Simulation summary

With r²SCAN+rVV10, we obtain for a wurtzite-phase AlN(0001) film with top and bottom WSi2(110) electrodes shorted together (8 cation planes thick, tetragonal WSi2 strained to fit the film, abrupt single-domain model, polarized from bottom to top, with one N moved from the film's outermost layer into the electrode at the bottom interface, one per 75 Å², neutral cell, planes counted from the interface that the polarization points away from) (remark: not checked against measurements; an electrode reconstructed) a defect-induced band shift relative to the Fermi level in cation plane 1 of -0.19 eV, a defect-induced band shift relative to the Fermi level in cation plane 2 of -0.09 eV, a defect-induced band shift relative to the Fermi level in cation plane 3 of -0.07 eV, a defect-induced band shift relative to the Fermi level in cation plane 4 of -0.06 eV, a defect-induced band shift relative to the Fermi level in cation plane 5 of -0.05 eV and a defect-induced band shift relative to the Fermi level in cation plane 6 of -0.05 eV.
With r²SCAN+rVV10, we obtain for a short-circuited W(110)/ZrO2(001)/W(110) capacitor with a polar Pca2_1 film (8 cation planes thick, bcc W strained to fit the film, abrupt single-domain model, polarization counted from cubic fluorite, polarized from bottom to top, with one O moved from the film's outermost layer into the electrode at the top interface, one per 80 Å², neutral cell, planes counted from the interface that the polarization points away from) (remark: not checked against measurements) a defect-induced band shift relative to the Fermi level in cation plane 1 of -0.02 eV, a defect-induced band shift relative to the Fermi level in cation plane 2 of -0.07 eV, a defect-induced band shift relative to the Fermi level in cation plane 3 of -0.11 eV, a defect-induced band shift relative to the Fermi level in cation plane 4 of -0.16 eV, a defect-induced band shift relative to the Fermi level in cation plane 5 of -0.19 eV and a defect-induced band shift relative to the Fermi level in cation plane 6 of -0.22 eV.
With r²SCAN+rVV10, we obtain for a short-circuited Hf(0001)/Hf0.5Zr0.5O2(001)/Hf(0001) capacitor with a polar Pca2_1 film (8 cation planes thick, ordered alloy, hcp Hf strained to fit the film, abrupt single-domain model, polarization counted from cubic fluorite, polarized from bottom to top, with one O moved from the film's outermost layer into the electrode at the top interface, one per 79 Å², neutral cell, planes counted from the interface that the polarization points away from) (remark: not checked against measurements; the electrode is strained by up to 5.1%) a defect-induced band shift relative to the Fermi level in cation plane 1 of -0.02 eV, a defect-induced band shift relative to the Fermi level in cation plane 2 of -0.06 eV, a defect-induced band shift relative to the Fermi level in cation plane 3 of -0.10 eV, a defect-induced band shift relative to the Fermi level in cation plane 4 of -0.13 eV, a defect-induced band shift relative to the Fermi level in cation plane 5 of -0.16 eV and a defect-induced band shift relative to the Fermi level in cation plane 6 of -0.18 eV.
With r²SCAN+rVV10, we obtain for a wurtzite Al0.67Sc0.33N(0001) capacitor with short-circuited Mo(110) electrodes (8 cation planes thick, ordered alloy with zigzag chains of the rarer cation, bcc Mo strained to fit the film, abrupt single-domain model, polarized from bottom to top, with one N vacancy in the layer of cation plane 2 from the bottom, one per 83 Å², neutral cell, planes counted from the interface that the polarization points away from) (remark: not checked against measurements) a defect-induced band shift relative to the Fermi level in cation plane 1 of -0.09 eV, a defect-induced band shift relative to the Fermi level in cation plane 2 of -0.24 eV, a defect-induced band shift relative to the Fermi level in cation plane 3 of -0.08 eV, a defect-induced band shift relative to the Fermi level in cation plane 4 of -0.05 eV, a defect-induced band shift relative to the Fermi level in cation plane 5 of -0.04 eV and a defect-induced band shift relative to the Fermi level in cation plane 6 of -0.03 eV.